| Formula | System | Method | Smallest bond length between Si of the adsorbate and Ru of the surface [Å] | Shortest silicon-silicon bond from adsorbate to surface [Å] | Smallest bond length between H of the adsorbate and Ru of the surface [Å] | Longest Si–H bond in the adsorbed species [Å] | Adsorbate Si–Si bond length [Å] |
|---|---|---|---|---|---|---|---|
| SiH3SiH2 adsorbed on Ru/Si-terminated CsCl-type RuSi(110) precovered with 6.2 CO per nm² | lateral cell area: 0.97 nm² | rev-vdW-DF2 | 2.43 | 2.76 | 1.81 | 1.66 | 2.36 |